Task: estimate the DFT-r2SCAN result for an O atom (bonded to 2 In and 1 Ga; 3.14 Å from the defect) at an O vacancy (charge 0; the missing O was bonded to 2 In and 2 Zn; nearest metals Zn at 1.5 Å, Zn at 1.9 Å, In at 1.9 Å, In at 2.4 Å and Ga at 3.5 Å) in melt-quenched amorphous InGaZnO₄ (quench rate 270 K/ps) (remark: such values missed their lab check; a learned potential made the glass).
Answer: quadrupole coupling C_Q of ¹⁷O 4.63 MHz and field-gradient asymmetry η 0.42